Calculated properties

Q: What does DD-r2SCAN give for a substitutional Tc impurity at the Al site in alpha-alumina (net spin 1 μB at charge +3 and 2 μB at charge +2) (remark: such values missed their lab check)?
A: The PL FWHM (0 K, electron capture, initial charge +3) is 0.73 eV.

Task: estimate the HISS result for a H interstitial complexed with a substitutional vanadium impurity at the Si site in 4H-silicon carbide in P6_3mc (on the quasi-cubic site of Si, net spin 1 μB at charge -1 and 2 μB at charge -2) (remark: such values missed their lab check).
Answer: PL FWHM (0 K, electron capture, initial charge -1) 0.45 eV and luminescence band width at 0 K for capture of a hole by the defect with charge -2 0.45 eV

Q: What does DFT-r2SCAN give for a substitutional Au impurity at the Ga site in β-gallium oxide (on the Ga site with 6 O neighbours at a mean 2.00 Å, net spin 0 μB at charge +2 and 1 μB at charge +1) (remark: such values missed their lab check)?
A: The PL FWHM (0 K, electron capture, initial charge +2) is 0.52 eV.

Task: estimate the HISS result for Te on Si's site next to Te on Si's site in diamond cubic Si in Fd-3m (net spin 0 μB at charge +2 and 1 μB at charge +1) (remark: it has rearranged away from the named sites; such values missed their lab check).
Answer: PL FWHM (0 K, electron capture, initial charge +2) 0.05 eV and luminescence band width at 0 K for capture of a hole by the defect with charge +1 0.06 eV

Q: What does DFT-r2SCAN give for a C interstitial in monoclinic zirconia (net spin 1 μB at charge -3 and 0 μB at charge -4, in a metastable form at charge -4) (remark: one charge is never the lowest (negative U); the same atoms are lower as another defect; the host also self-traps holes; such values missed their lab check)?
A: The luminescence band width at 0 K for capture of a hole by the defect with charge -4 is 0.46 eV.

Task: estimate the HISS result for a H interstitial complexed with an O monovacancy in monoclinic hafnium oxide in P2_1/c (on the O site with 3 Hf neighbours at a mean 2.08 Å, net spin 0 μB at charge +1 and 1 μB at charge 0) (remark: one charge is never the lowest (negative U); the host also self-traps holes; such values missed their lab check).
Answer: luminescence band width at 0 K for capture of a hole by the defect with charge 0 0.53 eV

Q: What does DFT-r2SCAN give for a Ta interstitial in zinc-blende gallium arsenide in F-43m (net spin 3 μB at charge +2 and 2 μB at charge +1) (remark: such values missed their lab check)?
A: The luminescence band width at 0 K for capture of a hole by the defect with charge +1 is 0.13 eV.

Task: estimate the DFT-r2SCAN result for a substitutional Re impurity at the In site in zinc-blende indium phosphide (net spin 2 μB at charge +2 and 1 μB at charge +1) (remark: such values missed their lab check).
Answer: PL FWHM (0 K, electron capture, initial charge +2) 0.11 eV

Q: What does HISS give for an Al-on-N antisite defect in wurtzite aluminum nitride in P6_3mc (net spin 1 μB at charge +3 and 0 μB at charge +2, in a metastable form at charge +2) (remark: one charge is never the lowest (negative U); such values missed their lab check)?
A: The PL FWHM (0 K, electron capture, initial charge +3) is 0.54 eV and the luminescence band width at 0 K for capture of a hole by the defect with charge +2 is 0.54 eV.

Q: What does DD-r2SCAN give for a Zr monovacancy in zircon-type ZrSiO4 (net spin 1 μB at charge +1 and 0 μB at charge 0) (remark: such values missed their lab check)?
A: The PL FWHM (0 K, electron capture, initial charge +1) is 0.69 eV.

Q: What does DD-r2SCAN give for a substitutional Ni impurity at the Y site in C-type yttrium oxide (on the Y site with 6 O neighbours at a mean 2.28 Å, net spin 1 μB at charge -2 and 0 μB at charge -3, in a metastable form at charge -2) (remark: it has rearranged away from the named sites; a lower electronic state was found; the host also self-traps holes; such values missed their lab check)?
A: The luminescence band width at 0 K for capture of a hole by the defect with charge -3 is 0.48 eV.

Q: What does DFT-r2SCAN give for Sc on Hf's site next to a vacancy of O in HfZrO4 in Pc (on the O site with 2 Hf + 1 Zr neighbours at a mean 2.11 Å, net spin 1 μB at charge -2 and 0 μB at charge -3, in a metastable form at charge -2) (remark: the pair isn't bound at some charges; the host also self-traps holes; such values missed their lab check)?
A: The luminescence band width at 0 K for capture of a hole by the defect with charge -3 is 0.42 eV.